Computed values

ZnGeN2 (I-42d), (110) surface by r2SCAN → ionization energy 6.02 eV
DyH2Cl (P-3m1), (0001) surface by r2SCAN+rVV10 (remark: 4f levels left out) → ionization energy 5.41 eV
AgCdAsS₃ (001) (P4₃22) by r2SCAN → ionization energy 5.14 eV
Nb₃AsS₆ (0001) (P6₃/mcm) by r2SCAN → ionization energy 4.52 eV
KPdNb₇O₁₉ (010) (Pc) by r2SCAN → ionization energy 6.09 eV
CaAlCrO₄ (001) (Pnma) by r2SCAN → ionization energy 5.28 eV
Ca₃Dy₂O₆ (10-1) (C2/m) by r2SCAN (remark: 4f levels left out) → ionization energy 4.59 eV
RbAgZrSeS₂ (010) (Cmcm) by r2SCAN+rVV10 → ionization energy 1.97 eV
vaterite-type yttrium orthoborate (010) (C2/c) by r2SCAN → ionization energy 6.38 eV
LaPaO₄ (112) (I4₁/amd) by PBEsol → ionization energy 6.11 eV
Mg₂ZnP₂ (110) (I-42d) by r2SCAN → ionization energy 5.16 eV
SrMgO₂ (101) (Pnma) by r2SCAN → ionization energy 4.04 eV
LiZnAlAs2 (P-4m2), (112) surface by r2SCAN → ionization energy 4.71 eV
Sr₁₂PdSn₅O₂₄ (001) (P-1) by r2SCAN → ionization energy 4.06 eV
silicon ditelluride (101) (I-42d) by r2SCAN+rVV10 → ionization energy 5.44 eV
WBO₄ (101) (I4₁/amd) by r2SCAN+U → ionization energy 5.71 eV